First-principles data

* Bi2AsSe in R-3m, No. 166, (11-20) surface plane, film thickness 10.2 Å: r²SCAN+D3(BJ)+SOC density of states within about 0.2 eV of the Fermi level 0.265 states/eV per atom
* Cs2HOCl, film, in (010) orientation,, ~9 Å thick, indexed on the ordered crystal's axes, outermost Cs replaced by K: HISS calculated band gap 5.4 eV